First-principles data

DFT (PBEsol) run on HfZrCSi (Pmc2_1) (remark: doubtful: the cell and its end members may not have kept one structure) finished: energy of mixing ΔE_mix (reference states: Zr2CSi and Hf2CSi, both in space group Pmc21) = -0.818 meV/atom